Within a fit to the RPA's screening (on r2SCAN's bands), α-MgCl2 (R-3m) is found to have a screening parameter of 1.31 Å⁻¹.
HfO2: polar orthorhombic HfO2 with 1 La, 1 O and 1 Ta added, and 2 Hf removed, in charge state −2, structure a9087d was studied in DFT (r2SCAN), where its energy relative to the starting structure equals -0.48 eV.